Relaxed structures from a DFT study of a neutral Ga atom on Si's site in clean Si(001)-2×1, strained by −3.0% in its plane

They can include metastable forms and reference structures, such as a clean host or a free molecule. Learned potentials proposed many of the starting structures, and made any amorphous part.

A slab (GaH32Si223, net moment 1 μB), relaxed in r2SCAN+rVV10 with the first 64 atoms held:
256
Lattice="14.9135 0 0 0 14.9135 0 0 0 32.5" pbc="T T F"
H 1.111 1.864 6
H 2.618 1.864 6
H 4.839 1.864 6
H 6.346 1.864 6
H 8.568 1.864 6
H 10.074 1.864 6
H 12.296 1.864 6
H 13.803 1.864 6
H 1.111 5.593 6
H 2.618 5.593 6
H 4.839 5.593 6
H 6.346 5.593 6
H 8.568 5.593 6
H 10.074 5.593 6
H 12.296 5.593 6
H 13.803 5.593 6
H 1.111 9.321 6
H 2.618 9.321 6
H 4.839 9.321 6
H 6.346 9.321 6
H 8.568 9.321 6
H 10.074 9.321 6
H 12.296 9.321 6
H 13.803 9.321 6
H 1.111 13.049 6
H 2.618 13.049 6
H 4.839 13.049 6
H 6.346 13.049 6
H 8.568 13.049 6
H 10.074 13.049 6
H 12.296 13.049 6
H 13.803 13.049 6
Si 0 1.864 6.993
Si 3.728 1.864 6.993
Si 7.457 1.864 6.993
Si 11.185 1.864 6.993
Si 0 5.593 6.993
Si 3.728 5.593 6.993
Si 7.457 5.593 6.993
Si 11.185 5.593 6.993
Si 0 9.321 6.993
Si 3.728 9.321 6.993
Si 7.457 9.321 6.993
Si 11.185 9.321 6.993
Si 0 13.049 6.993
Si 3.728 13.049 6.993
Si 7.457 13.049 6.993
Si 11.185 13.049 6.993
Si 0 0 8.38
Si 3.728 0 8.38
Si 7.457 0 8.38
Si 11.185 0 8.38
Si 0 3.728 8.38
Si 3.728 3.728 8.38
Si 7.457 3.728 8.38
Si 11.185 3.728 8.38
Si 0 7.457 8.38
Si 3.728 7.457 8.38
Si 7.457 7.457 8.38
Si 11.185 7.457 8.38
Si 0 11.185 8.38
Si 3.728 11.185 8.38
Si 7.457 11.185 8.38
Si 11.185 11.185 8.38
Si 1.864 0 9.765
Si 5.593 0 9.772
Si 9.321 0 9.764
Si 13.049 0 9.772
Si 1.864 3.728 9.765
Si 5.593 3.729 9.771
Si 9.321 3.729 9.764
Si 13.049 3.729 9.771
Si 1.864 7.457 9.764
Si 5.593 7.457 9.771
Si 9.321 7.457 9.764
Si 13.049 7.457 9.771
Si 1.864 11.185 9.765
Si 5.593 11.185 9.771
Si 9.321 11.185 9.764
Si 13.049 11.185 9.771
Si 9.321 1.865 11.149
Si 1.865 5.593 11.15
Si 9.321 5.593 11.149
Si 9.321 9.321 11.149
Si 9.321 13.049 11.149
Si 1.864 1.864 11.151
Si 5.594 1.865 11.162
Si 13.048 1.865 11.162
Si 5.593 5.593 11.163
Si 13.048 5.593 11.163
Si 1.865 9.321 11.15
Si 5.593 9.321 11.163
Si 13.048 9.321 11.163
Si 1.865 13.049 11.151
Si 5.594 13.048 11.162
Si 13.048 13.048 11.162
Si 0.006 1.866 12.545
Si 3.723 1.865 12.545
Si 7.465 1.865 12.545
Si 11.177 1.865 12.545
Si 0.007 5.592 12.544
Si 3.721 5.593 12.546
Si 7.465 5.592 12.546
Si 11.176 5.593 12.546
Si 0.007 9.32 12.544
Si 3.722 9.321 12.545
Si 7.465 9.32 12.546
Si 11.176 9.321 12.545
Si 0.006 13.046 12.545
Si 3.723 13.049 12.545
Si 7.465 13.047 12.545
Si 11.177 13.049 12.545
Si 0.005 -0.001 13.93
Si 3.717 0.001 13.933
Si 7.467 0 13.932
Si 11.166 0.001 13.933
Si 0.016 3.73 13.936
Si 3.721 3.73 13.935
Si 7.475 3.729 13.936
Si 11.174 3.73 13.935
Si 0.008 7.456 13.933
Si 3.713 7.457 13.936
Si 7.466 7.456 13.935
Si 11.165 7.457 13.936
Si 0.016 11.183 13.936
Si 3.721 11.185 13.935
Si 7.475 11.184 13.936
Si 11.174 11.185 13.935
Si 1.858 0 15.336
Si 5.594 0 15.3
Si 9.315 0 15.348
Si 13.042 0 15.297
Si 1.87 3.731 15.349
Si 5.599 3.73 15.301
Si 13.052 3.731 15.3
Si 1.858 7.457 15.346
Si 5.59 7.457 15.301
Si 13.043 7.457 15.297
Si 1.87 11.183 15.349
Si 5.599 11.183 15.301
Si 13.052 11.182 15.299
Si 9.326 3.73 15.353
Si 9.314 7.457 15.353
Si 9.326 11.183 15.353
Si 1.864 1.859 16.738
Si 5.599 1.866 16.68
Si 9.321 1.863 16.749
Si 13.046 1.865 16.677
Si 1.866 5.596 16.748
Si 5.595 5.594 16.682
Si 13.044 5.596 16.68
Si 1.866 9.318 16.748
Si 5.595 9.32 16.683
Si 13.044 9.318 16.68
Si 5.599 13.048 16.679
Si 13.046 13.048 16.676
Si 1.864 13.054 16.738
Si 9.321 13.05 16.748
Si 9.318 5.594 16.755
Si 9.318 9.32 16.755
Si 3.762 1.856 18.091
Si 7.427 1.871 18.109
Si 11.219 1.864 18.104
Si 14.88 1.861 18.093
Si 3.765 5.599 18.104
Si 7.421 5.594 18.114
Si 11.217 5.599 18.11
Si 14.876 5.592 18.098
Si 3.765 9.314 18.105
Si 7.421 9.32 18.114
Si 11.217 9.313 18.111
Si 14.876 9.323 18.098
Si 7.427 13.043 18.109
Si 11.219 13.048 18.104
Si 3.762 13.057 18.091
Si 14.88 13.054 18.092
Si 3.809 0 19.491
Si 7.424 0 19.489
Si 11.268 -0.001 19.494
Si 14.88 0 19.485
Si 3.757 3.721 19.472
Si 7.385 3.732 19.509
Si 11.214 3.73 19.492
Si 14.84 3.723 19.481
Si 3.817 7.456 19.508
Si 7.422 7.457 19.507
Si 11.246 7.456 19.516
Si 14.878 7.457 19.484
Si 3.757 11.193 19.471
Si 7.385 11.182 19.509
Si 11.213 11.182 19.492
Si 14.839 11.192 19.481
Si 1.887 0.001 20.767
Si 9.347 -0.001 20.767
Si 1.843 3.727 20.761
Si 9.306 3.745 20.796
Si 1.884 7.457 20.767
Si 9.331 7.456 20.814
Si 1.843 11.189 20.761
Si 9.306 11.166 20.797
Si 5.623 0 20.984
Si 13.083 0 20.986
Si 5.547 3.719 20.97
Si 13.026 3.715 20.967
Si 5.629 7.457 21.013
Si 13.079 7.457 20.982
Si 5.547 11.195 20.97
Si 13.026 11.199 20.967
Si 1.865 1.866 22.134
Si 9.324 1.861 22.138
Si 1.861 5.59 22.131
Si 1.861 9.325 22.129
Si 1.864 13.049 22.136
Si 9.325 13.05 22.139
Si 9.276 5.598 22.196
Si 9.275 9.312 22.196
Si 5.59 1.863 22.408
Si 13.05 1.864 22.41
Si 5.583 5.562 22.407
Si 13.074 5.576 22.384
Si 13.073 9.338 22.383
Si 5.583 9.353 22.407
Si 13.05 13.049 22.411
Si 5.59 13.051 22.408
Si 3.634 1.749 23.699
Si 11.095 1.742 23.702
Si 0.094 1.981 23.696
Si 7.55 1.962 23.693
Si 7.499 5.402 23.731
Si 0.096 5.464 23.697
Si 11.136 5.639 23.685
Si 3.629 5.706 23.689
Si 3.628 9.212 23.688
Si 11.136 9.278 23.684
Si 0.097 9.445 23.694
Si 7.498 9.511 23.732
Si 0.093 12.928 23.698
Si 7.55 12.95 23.693
Si 3.634 13.169 23.7
Si 11.096 13.175 23.703
Si 8.465 0 24.425
Si 2.726 3.729 24.445
Si 0.987 7.455 24.434
Si 2.726 11.189 24.445
Si 0.995 14.911 24.442
Si 10.155 3.698 24.457
Si 10.155 11.219 24.458
Ga 8.148 7.457 24.62
Si 10.543 7.458 24.987
Si 3.192 0.002 25.233
Si 10.658 0.002 25.242
Si 0.527 3.722 25.24
Si 3.187 7.459 25.217
Si 0.527 11.186 25.24
Si 7.963 3.671 25.26
Si 7.963 11.243 25.26

A slab (GaH32Si223, net moment 1 μB), relaxed in r2SCAN+rVV10 with the first 64 atoms held:
256
Lattice="14.9135 0 0 0 14.9135 0 0 0 32.5" pbc="T T F"
H 1.111 1.864 6
H 2.618 1.864 6
H 4.839 1.864 6
H 6.346 1.864 6
H 8.568 1.864 6
H 10.074 1.864 6
H 12.296 1.864 6
H 13.803 1.864 6
H 1.111 5.593 6
H 2.618 5.593 6
H 4.839 5.593 6
H 6.346 5.593 6
H 8.568 5.593 6
H 10.074 5.593 6
H 12.296 5.593 6
H 13.803 5.593 6
H 1.111 9.321 6
H 2.618 9.321 6
H 4.839 9.321 6
H 6.346 9.321 6
H 8.568 9.321 6
H 10.074 9.321 6
H 12.296 9.321 6
H 13.803 9.321 6
H 1.111 13.049 6
H 2.618 13.049 6
H 4.839 13.049 6
H 6.346 13.049 6
H 8.568 13.049 6
H 10.074 13.049 6
H 12.296 13.049 6
H 13.803 13.049 6
Si 0 1.864 6.993
Si 3.728 1.864 6.993
Si 7.457 1.864 6.993
Si 11.185 1.864 6.993
Si 0 5.593 6.993
Si 3.728 5.593 6.993
Si 7.457 5.593 6.993
Si 11.185 5.593 6.993
Si 0 9.321 6.993
Si 3.728 9.321 6.993
Si 7.457 9.321 6.993
Si 11.185 9.321 6.993
Si 0 13.049 6.993
Si 3.728 13.049 6.993
Si 7.457 13.049 6.993
Si 11.185 13.049 6.993
Si 0 0 8.38
Si 3.728 0 8.38
Si 7.457 0 8.38
Si 11.185 0 8.38
Si 0 3.728 8.38
Si 3.728 3.728 8.38
Si 7.457 3.728 8.38
Si 11.185 3.728 8.38
Si 0 7.457 8.38
Si 3.728 7.457 8.38
Si 7.457 7.457 8.38
Si 11.185 7.457 8.38
Si 0 11.185 8.38
Si 3.728 11.185 8.38
Si 7.457 11.185 8.38
Si 11.185 11.185 8.38
Si 1.864 0 9.765
Si 5.593 0 9.771
Si 9.321 0 9.764
Si 13.049 0 9.771
Si 1.864 3.728 9.765
Si 5.593 3.729 9.771
Si 9.321 3.729 9.764
Si 13.049 3.729 9.771
Si 1.864 7.457 9.765
Si 5.593 7.457 9.771
Si 9.321 7.457 9.764
Si 13.049 7.457 9.772
Si 1.864 11.185 9.765
Si 5.593 11.184 9.771
Si 9.321 11.185 9.764
Si 13.049 11.184 9.771
Si 9.321 1.865 11.149
Si 9.321 5.593 11.15
Si 9.321 9.321 11.149
Si 9.321 13.049 11.149
Si 1.864 1.864 11.151
Si 5.594 1.865 11.162
Si 13.048 1.865 11.162
Si 1.864 5.593 11.151
Si 5.593 5.593 11.163
Si 13.049 5.593 11.163
Si 1.864 9.321 11.151
Si 5.593 9.321 11.163
Si 13.049 9.321 11.164
Si 1.864 13.05 11.151
Si 5.594 13.049 11.162
Si 13.048 13.048 11.162
Si 0.005 1.865 12.545
Si 3.723 1.865 12.545
Si 7.465 1.865 12.545
Si 11.176 1.865 12.545
Si 0.007 5.593 12.546
Si 3.722 5.593 12.545
Si 7.465 5.593 12.546
Si 11.177 5.593 12.546
Si 0.007 9.32 12.546
Si 3.722 9.321 12.545
Si 7.465 9.32 12.546
Si 11.177 9.321 12.546
Si 0.005 13.048 12.545
Si 3.723 13.049 12.545
Si 7.465 13.048 12.545
Si 11.177 13.049 12.545
Si 0.009 0 13.932
Si 3.724 0.001 13.933
Si 7.475 -0.001 13.933
Si 11.174 0 13.933
Si 0.008 3.728 13.935
Si 3.713 3.729 13.935
Si 7.467 3.728 13.935
Si 11.167 3.729 13.936
Si 0.015 7.456 13.937
Si 3.722 7.457 13.934
Si 7.476 7.456 13.936
Si 11.176 7.457 13.935
Si 0.008 11.185 13.935
Si 3.713 11.185 13.935
Si 7.467 11.184 13.935
Si 11.167 11.185 13.936
Si 1.866 0 15.336
Si 5.602 0 15.3
Si 9.325 0 15.349
Si 13.047 0 15.301
Si 1.86 3.729 15.347
Si 5.59 3.73 15.299
Si 13.043 3.729 15.3
Si 1.871 7.457 15.347
Si 5.6 7.457 15.299
Si 13.052 7.457 15.301
Si 1.86 11.185 15.348
Si 5.59 11.184 15.3
Si 13.043 11.185 15.3
Si 9.316 3.729 15.352
Si 9.327 7.457 15.353
Si 9.316 11.184 15.352
Si 1.861 1.858 16.737
Si 5.597 1.865 16.679
Si 9.319 1.863 16.749
Si 13.041 1.865 16.681
Si 1.867 5.593 16.746
Si 5.599 5.594 16.681
Si 13.047 5.592 16.681
Si 1.867 9.32 16.746
Si 5.599 9.32 16.68
Si 13.047 9.322 16.681
Si 5.596 13.048 16.679
Si 13.041 13.049 16.681
Si 1.861 13.055 16.738
Si 9.319 13.05 16.749
Si 9.325 5.593 16.753
Si 9.325 9.32 16.753
Si 3.759 1.856 18.09
Si 7.424 1.866 18.109
Si 11.212 1.869 18.111
Si 14.877 1.858 18.093
Si 3.768 5.59 18.1
Si 7.427 5.596 18.11
Si 11.222 5.592 18.112
Si 14.88 5.595 18.099
Si 3.768 9.322 18.1
Si 7.427 9.318 18.11
Si 11.222 9.321 18.112
Si 14.88 9.319 18.099
Si 7.424 13.048 18.109
Si 11.212 13.044 18.111
Si 3.759 13.056 18.09
Si 14.877 13.056 18.094
Si 3.761 0 19.489
Si 7.372 0.001 19.498
Si 11.212 0 19.495
Si 14.832 0 19.491
Si 3.799 3.716 19.477
Si 7.433 3.732 19.499
Si 11.252 3.731 19.51
Si 14.88 3.723 19.475
Si 3.771 7.457 19.487
Si 7.396 7.457 19.508
Si 11.224 7.457 19.502
Si 14.837 7.457 19.492
Si 3.798 11.197 19.477
Si 7.433 11.182 19.5
Si 11.252 11.182 19.509
Si 14.88 11.191 19.475
Si 1.839 0 20.768
Si 9.288 0.001 20.777
Si 1.884 3.724 20.761
Si 9.341 3.746 20.811
Si 1.847 7.457 20.765
Si 9.311 7.457 20.801
Si 1.884 11.188 20.761
Si 9.341 11.168 20.811
Si 5.558 0 20.992
Si 13.017 0 20.984
Si 5.61 3.707 20.962
Si 13.088 3.719 20.973
Si 5.573 7.456 20.984
Si 13.03 7.456 20.99
Si 5.61 11.207 20.962
Si 13.088 11.194 20.974
Si 1.863 1.865 22.136
Si 1.865 5.589 22.127
Si 1.865 9.324 22.129
Si 1.863 13.048 22.135
Si 9.314 1.861 22.157
Si 9.35 5.614 22.196
Si 9.35 9.301 22.195
Si 9.314 13.053 22.157
Si 5.594 1.864 22.419
Si 13.052 1.861 22.408
Si 5.561 5.566 22.373
Si 13.063 5.574 22.396
Si 5.56 9.347 22.373
Si 13.063 9.339 22.396
Si 5.595 13.05 22.419
Si 13.052 13.052 22.408
Si 0.093 1.745 23.701
Si 7.542 1.715 23.73
Si 3.633 1.985 23.7
Si 11.099 1.97 23.704
Si 3.629 5.465 23.69
Si 7.487 5.542 23.68
Si 11.139 5.51 23.717
Si 0.099 5.705 23.686
Si 0.098 9.206 23.688
Si 7.487 9.37 23.68
Si 11.139 9.404 23.717
Si 3.63 9.451 23.692
Si 3.632 12.932 23.698
Si 11.099 12.944 23.704
Si 0.094 13.165 23.7
Si 7.542 13.199 23.73
Si 2.731 0.002 24.445
Si 0.997 3.727 24.444
Si 8.516 3.652 24.442
Si 2.744 7.458 24.428
Si 0.997 11.183 24.445
Si 8.515 11.26 24.442
Si 10.186 0.001 24.459
Ga 8.435 7.456 24.669
Si 10.797 7.457 24.935
Si 3.197 3.728 25.239
Si 10.706 3.729 25.225
Si 0.544 7.455 25.216
Si 3.197 11.189 25.239
Si 10.706 11.185 25.224
Si 0.533 14.912 25.235
Si 7.988 0 25.275

A slab (GaH32Si223, net moment 1 μB), relaxed in r2SCAN+rVV10 with the first 64 atoms held:
256
Lattice="14.9135 0 0 0 14.9135 0 0 0 32.5" pbc="T T F"
H 1.111 1.864 6
H 2.618 1.864 6
H 4.839 1.864 6
H 6.346 1.864 6
H 8.568 1.864 6
H 10.074 1.864 6
H 12.296 1.864 6
H 13.803 1.864 6
H 1.111 5.593 6
H 2.618 5.593 6
H 4.839 5.593 6
H 6.346 5.593 6
H 8.568 5.593 6
H 10.074 5.593 6
H 12.296 5.593 6
H 13.803 5.593 6
H 1.111 9.321 6
H 2.618 9.321 6
H 4.839 9.321 6
H 6.346 9.321 6
H 8.568 9.321 6
H 10.074 9.321 6
H 12.296 9.321 6
H 13.803 9.321 6
H 1.111 13.049 6
H 2.618 13.049 6
H 4.839 13.049 6
H 6.346 13.049 6
H 8.568 13.049 6
H 10.074 13.049 6
H 12.296 13.049 6
H 13.803 13.049 6
Si 0 1.864 6.993
Si 3.728 1.864 6.993
Si 7.457 1.864 6.993
Si 11.185 1.864 6.993
Si 0 5.593 6.993
Si 3.728 5.593 6.993
Si 7.457 5.593 6.993
Si 11.185 5.593 6.993
Si 0 9.321 6.993
Si 3.728 9.321 6.993
Si 7.457 9.321 6.993
Si 11.185 9.321 6.993
Si 0 13.049 6.993
Si 3.728 13.049 6.993
Si 7.457 13.049 6.993
Si 11.185 13.049 6.993
Si 0 0 8.38
Si 3.728 0 8.38
Si 7.457 0 8.38
Si 11.185 0 8.38
Si 0 3.728 8.38
Si 3.728 3.728 8.38
Si 7.457 3.728 8.38
Si 11.185 3.728 8.38
Si 0 7.457 8.38
Si 3.728 7.457 8.38
Si 7.457 7.457 8.38
Si 11.185 7.457 8.38
Si 0 11.185 8.38
Si 3.728 11.185 8.38
Si 7.457 11.185 8.38
Si 11.185 11.185 8.38
Si 1.864 -0.001 9.766
Si 5.593 0 9.771
Si 9.321 0 9.764
Si 13.049 0 9.771
Si 1.864 3.729 9.765
Si 5.593 3.729 9.771
Si 9.321 3.729 9.764
Si 13.049 3.729 9.771
Si 1.864 7.455 9.764
Si 5.593 7.456 9.771
Si 9.321 7.456 9.764
Si 13.049 7.457 9.771
Si 1.865 11.186 9.765
Si 5.593 11.185 9.771
Si 9.321 11.185 9.764
Si 13.049 11.185 9.771
Si 1.865 1.864 11.149
Si 9.321 1.865 11.149
Si 9.32 5.593 11.15
Si 1.866 9.32 11.148
Si 9.321 9.32 11.149
Si 9.32 13.049 11.15
Si 5.594 1.865 11.162
Si 13.048 1.865 11.162
Si 1.864 5.592 11.152
Si 5.593 5.593 11.163
Si 13.048 5.593 11.164
Si 5.594 9.32 11.162
Si 13.048 9.321 11.163
Si 1.864 13.049 11.154
Si 5.593 13.049 11.163
Si 13.048 13.049 11.162
Si 0.007 1.865 12.542
Si 3.723 1.866 12.543
Si 7.465 1.866 12.545
Si 11.176 1.866 12.545
Si 0.006 5.592 12.547
Si 3.722 5.593 12.547
Si 7.465 5.593 12.547
Si 11.176 5.593 12.546
Si 0.009 9.319 12.541
Si 3.722 9.321 12.543
Si 7.466 9.32 12.545
Si 11.176 9.32 12.545
Si 0.004 13.048 12.547
Si 3.724 13.05 12.549
Si 7.465 13.049 12.547
Si 11.176 13.049 12.545
Si 0.015 0.002 13.932
Si 3.726 0.005 13.934
Si 7.476 0.002 13.934
Si 11.174 0.001 13.933
Si 0.006 3.727 13.935
Si 3.714 3.728 13.936
Si 7.467 3.729 13.936
Si 11.165 3.729 13.936
Si 0.015 7.459 13.935
Si 3.722 7.459 13.934
Si 7.475 7.457 13.937
Si 11.173 7.456 13.936
Si 0.006 11.18 13.933
Si 3.715 11.182 13.935
Si 7.467 11.183 13.934
Si 11.165 11.184 13.935
Si 1.871 0.004 15.339
Si 5.604 0.009 15.303
Si 13.051 0 15.296
Si 1.859 3.73 15.346
Si 5.59 3.729 15.302
Si 13.041 3.724 15.3
Si 1.87 7.461 15.345
Si 5.599 7.459 15.301
Si 13.051 7.454 15.299
Si 1.859 11.186 15.342
Si 5.592 11.181 15.301
Si 13.041 11.171 15.298
Si 9.326 0.003 15.351
Si 9.315 3.73 15.354
Si 9.325 7.456 15.355
Si 9.314 11.181 15.352
Si 1.864 1.864 16.741
Si 5.605 1.872 16.691
Si 13.037 1.861 16.684
Si 1.865 5.596 16.741
Si 5.593 5.595 16.68
Si 13.049 5.59 16.677
Si 1.859 9.326 16.744
Si 5.599 9.319 16.687
Si 13.03 9.311 16.689
Si 9.321 13.049 16.745
Si 13.059 13.042 16.664
Si 1.872 13.054 16.734
Si 5.596 13.051 16.672
Si 9.32 1.866 16.755
Si 9.319 5.592 16.756
Si 9.318 9.319 16.757
Si 3.763 1.875 18.096
Si 7.434 1.879 18.127
Si 11.211 1.863 18.12
Si 14.875 1.854 18.092
Si 3.761 5.603 18.098
Si 7.418 5.598 18.111
Si 11.223 5.585 18.104
Si 14.881 5.589 18.095
Si 3.76 9.339 18.096
Si 7.426 9.313 18.123
Si 11.203 9.298 18.13
Si 14.87 9.315 18.095
Si 11.232 13.034 18.082
Si 14.89 13.049 18.085
Si 3.767 13.065 18.094
Si 7.421 13.057 18.099
Si 3.773 0.014 19.486
Si 7.383 0 19.5
Si 3.804 3.738 19.484
Si 11.255 3.735 19.51
Si 14.881 3.718 19.474
Si 7.434 3.752 19.522
Si 7.378 7.447 19.523
Si 11.182 7.424 19.525
Si 3.751 7.476 19.477
Si 14.822 7.452 19.485
Si 3.807 11.207 19.486
Si 7.423 11.194 19.489
Si 11.266 11.184 19.491
Si 14.889 11.186 19.47
Si 11.23 14.885 19.477
Si 14.847 14.904 19.483
Si 1.852 0.007 20.764
Si 1.882 3.723 20.76
Si 9.355 3.751 20.822
Si 9.271 7.352 20.849
Si 1.829 7.467 20.758
Si 1.889 11.186 20.764
Si 9.345 11.179 20.77
Si 9.314 14.861 20.76
Si 5.568 0.03 20.992
Si 13.089 3.715 20.976
Si 5.607 3.752 20.982
Si 13.011 7.439 20.982
Si 5.538 7.474 20.981
Si 5.62 11.223 20.979
Si 13.095 11.19 20.965
Si 13.032 14.894 20.967
Si 9.345 1.825 22.081
Si 1.881 1.866 22.144
Si 1.815 5.596 22.109
Si 1.868 9.325 22.14
Si 9.344 9.285 22.097
Si 1.87 13.053 22.124
Si 9.321 13.02 22.184
Si 9.281 5.542 22.342
Si 13.075 1.839 22.385
Si 5.61 1.9 22.416
Si 5.519 5.616 22.393
Si 13.061 5.572 22.408
Si 13.081 9.323 22.374
Si 5.563 9.355 22.388
Si 13.059 13.041 22.407
Si 5.602 13.084 22.42
Si 7.614 1.855 23.631
Si 11.109 1.906 23.639
Si 7.555 9.432 23.608
Si 11.122 9.417 23.628
Si 0.101 1.735 23.697
Si 3.655 2.014 23.712
Si 3.57 5.495 23.653
Si 0.084 5.704 23.693
Si 0.095 9.2 23.7
Si 3.633 9.467 23.715
Si 11.12 12.886 23.729
Si 3.634 12.962 23.688
Si 0.105 13.164 23.689
Si 11.177 5.377 23.772
Si 7.528 13.302 23.762
Ga 7.28 5.725 23.95
Si 2.74 0.033 24.443
Si 0.99 3.723 24.439
Si 2.713 7.481 24.432
Si 0.999 11.182 24.442
Si 8.509 11.357 24.427
Si 10.189 14.866 24.436
Si 8.47 3.824 24.491
Si 10.39 7.411 24.455
Si 8.153 7.642 24.956
Si 8.001 0.149 25.239
Si 10.689 3.604 25.225
Si 3.187 3.769 25.227
Si 0.518 7.453 25.232
Si 10.692 11.124 25.24
Si 3.197 11.22 25.237
Si 0.541 14.907 25.234
